First-principles data

Calculations on amorphous SiO2/HfO2 with an oxide layer of 75% Ho and 25% Mo with r2SCAN (remark: a learned potential made the glass) yield an added thickness of 2.94 Å and an energy per cation from its crystalline oxide of -0.076 eV.
Calculations on amorphous SiO2/HfO2 with an oxide layer of 75% Rb and 25% Sn with r2SCAN (remark: a learned potential made the glass) yield an added thickness of 2.79 Å and an energy per cation from its crystalline oxide of -1.36 eV.
Calculations on amorphous SiO2/HfO2 with an oxide layer of 50% Ho and 50% Tc with r2SCAN (remark: a learned potential made the glass) yield an added thickness of 4.18 Å and an energy per cation from its crystalline oxide of -0.198 eV.
With r2SCAN, we obtain for amorphous SiO2/HfO2 with an oxide layer of In (remark: a learned potential made the glass) an added thickness of 2.37 Å and an energy per cation from its crystalline oxide of 0.322 eV.
Calculations on a-SiO2/(Ge,Y)Ox/a-HfO2 (Ge:Y = 75:25 in the interlayer) with r2SCAN (remark: a learned potential made the glass) yield an added thickness of 2.66 Å and an energy per cation from its crystalline oxide of 0.184 eV.
With r2SCAN, we obtain for a-SiO2/(Nb,In)Ox/a-HfO2 (Nb:In = 75:25 in the interlayer) (remark: a learned potential made the glass) an added thickness of 3.14 Å and an energy per cation from its crystalline oxide of 0.086 eV.